Simulation summary

Crystal; Symmetry; Theory; Remark; Average nearest-neighbor distance around Cu (CN = 2) [Å]
CuAgBi2O4; C2/m; hybrid DFT (HSE06); doubtful: two programs disagree under PBEsol; 1.822